A Zn atom (bonded to 4 O at 1.91 to 2.04 Å) in a-Ga-Zn-O (cation ratio Ga:Zn = 1:1) (defect-free, melt-quenched sample 8) was studied in LAK on r²SCAN geometries (remark: such values missed their lab check; a learned potential made the glass), where its zinc-67 quadrupolar coupling C_Q equals 21.7 MHz.

Within HSE06 on r²SCAN geometries, a Zn atom (bonded to 5 O; 3.27 Å from the defect) at an O vacancy holding one H (charge -1; as H on metal; the missing O was bonded to 2 In and 1 Ga; nearest metals Ga at 2.0 Å, In at 2.4 Å, In at 2.4 Å, Zn at 3.1 Å and Ga at 3.1 Å) in amorphous InGaZnO_x (In/Ga/Zn molar ratio 2/1/3) (remark: such values missed their lab check; a learned potential made the glass; it may ionize in a larger cell; metals trap two of the electrons, and in HSE06 such forms are almost never as stable as charge +1; includes a lasting rearrangement of the glass) is found to have a zinc-67 quadrupolar coupling C_Q of 19.7 MHz.

A Zn atom (bonded to 4 O at 1.85 to 2.03 Å) in amorphous InGaZnO_x (In/Ga/Zn molar ratio 4/1/1) (defect-free, melt-quenched sample 7) was studied in LAK on r²SCAN geometries (remark: such values missed their lab check; a learned potential made the glass), where its zinc-67 quadrupolar coupling C_Q equals -27.0 MHz.

A Zn atom (bonded to 4 O; 2.71 Å from the defect) at an O vacancy (charge +2; the missing O was bonded to 5 Zn; nearest metals Zn at 2.3 Å, Zn at 2.3 Å, Zn at 2.4 Å, Zn at 2.6 Å and Zn at 2.7 Å) in a-Ga-Zn-O (cation ratio Ga:Zn = 1:5) was studied in HSE06 on r²SCAN geometries (remark: such values missed their lab check; a learned potential made the glass; includes a lasting rearrangement of the glass), where its zinc-67 quadrupolar coupling C_Q equals 31.0 MHz.

A Zn atom (bonded to 4 O at 1.92 to 2.11 Å) (the lower in coupling of 2 such) in amorphous InGaZnO_x (In/Ga/Zn molar ratio 1/3/6) (defect-free, melt-quenched sample 7) was studied in r²SCAN with semicore states (remark: such values missed their lab check; a learned potential made the glass), where its zinc-67 quadrupolar coupling C_Q equals 29.2 MHz.

A Zn atom (bonded to 4 O; 3.59 Å from the defect) at an O vacancy holding one H (charge -1; as H on metal; the missing O was bonded to 1 Ga and 2 Zn; nearest metals Zn at 1.5 Å, Ga at 1.6 Å, Zn at 1.9 Å, Ga at 3.2 Å and Zn at 3.2 Å) in a-Ga-Zn-O (cation ratio Ga:Zn = 1:2) was studied in DFT-r2SCAN (remark: such values missed their lab check; a learned potential made the glass; metals trap two of the electrons, and in HSE06 such forms are almost never as stable as charge +1), where its zinc-67 quadrupolar coupling C_Q equals 23.6 MHz and its electric-field-gradient (EFG) asymmetry η equals 0.20.

A Zn atom (bonded to 4 O; to 5 O without the defect; 3.48 Å from the defect) at an O vacancy holding two H (charge 0; as two H on metals; the missing O was bonded to 4 In; nearest metals In at 2.1 Å, In at 2.3 Å, In at 2.4 Å, In at 2.8 Å and Zn at 3.7 Å) in a-In-Zn-O (cation ratio In:Zn = 2:1) was studied in DFT-r2SCAN (remark: such values missed their lab check; a learned potential made the glass), where its zinc-67 quadrupolar coupling C_Q equals 30.0 MHz and its electric-field-gradient (EFG) asymmetry η equals 0.19.

A Zn atom (bonded to 3 O at 1.85 to 1.96 Å) in amorphous InGaZnO_x (In/Ga/Zn molar ratio 2/3/1) (defect-free, melt-quenched sample 3) was studied in r²SCAN with semicore states (remark: such values missed their lab check; a learned potential made the glass), where its zinc-67 quadrupolar coupling C_Q equals 50.1 MHz.

A Zn atom (with a share of the trapped electrons; neighbours O at 2.02, 2.02 and 2.03 Å; nearest metal Ga at 2.43 Å; 2.66 Å from the defect) at interstitial H (charge -1; as a hydroxyl; nearest metals Ga at 2.3 Å, Ga at 2.4 Å, Ga at 2.6 Å, Zn at 2.7 Å and Ga at 3.1 Å) in amorphous Ga-Zn oxide (Ga:Zn = 5:1) was studied in HSE06 on r²SCAN geometries (remark: such values missed their lab check; a learned potential made the glass; metals trap two of the electrons), where its zinc-67 quadrupolar coupling C_Q equals -22.2 MHz and its electric-field-gradient (EFG) asymmetry η equals 0.19.

Within HSE06 on r²SCAN geometries, a Zn atom (neighbours O at 1.91, 1.96, 1.98, 2.10 and 2.27 Å; nearest metal Zn at 2.83 Å; 2.67 Å from the defect) at interstitial H (charge +1; as a hydroxyl; nearest metals In at 2.6 Å, In at 2.6 Å, Zn at 2.7 Å, Zn at 2.7 Å and In at 3.0 Å) in amorphous InGaZnO_x (In/Ga/Zn molar ratio 5/1/6) (remark: such values missed their lab check; a learned potential made the glass) is found to have a zinc-67 quadrupolar coupling C_Q of 16.6 MHz and an electric-field-gradient (EFG) asymmetry η of 0.34.

Within LAK on r²SCAN geometries, a Zn atom (bonded to 4 O; 2.10 Å from the defect) at an O vacancy (charge +2; the missing O was bonded to 1 In, 1 Ga and 1 Zn; nearest metals Ga at 2.1 Å, Zn at 2.1 Å, In at 2.2 Å, Ga at 3.1 Å and Ga at 3.3 Å) in amorphous In-Ga-Zn oxide (In:Ga:Zn = 3:2:1) (remark: such values missed their lab check; a learned potential made the glass) is found to have a zinc-67 quadrupolar coupling C_Q of 24.2 MHz.

A Zn atom (bonded to 4 O; 2.36 Å from the defect) at an O vacancy with one H 3.8 Å away (charge -1; as H on metal; the missing O was bonded to 3 Ga; the metals nearest to the vacant site are Ga at 1.4 Å, In at 2.1 Å, Zn at 2.4 Å, Ga at 3.3 Å and Ga at 3.4 Å) in amorphous In-Ga-Zn oxide (In:Ga:Zn = 1:3:2) was studied in LAK on r²SCAN geometries (remark: such values missed their lab check; a learned potential made the glass; metals trap two of the electrons, and in HSE06 such forms are almost never as stable as charge +1), where its zinc-67 quadrupolar coupling C_Q equals -18.5 MHz.